Calculated properties

transition-state theory on ωB97M-V//r²SCAN+rVV10 (no better than guessing on published processes) predicts that the initial uptake of tetrakis(dimethylamido)hafnium with no inhibitor on (2×1)-reconstructed Ge(100) with each dimer atom capped by a single H compared with amorphous HfO2 bearing 6.7 OH/nm² (10 Pa precursor partial pressure) (remark: r2SCAN+rVV10 missed its lab check on sticking probabilities; first steps on ideal surfaces, not a film's selectivity; one patch of a glass that a learned potential made; this approach missed its lab check on selectivity) has a base-10 logarithm of the ratio of uptake rates on H-passivated Ge versus HfO2 at 150 °C of -4.3, a base-10 logarithm of the ratio of uptake rates on H-passivated Ge versus HfO2 at 250 °C of -4.7 and a base-10 logarithm of the ratio of uptake rates on H-passivated Ge versus HfO2 at 350 °C of -5.0.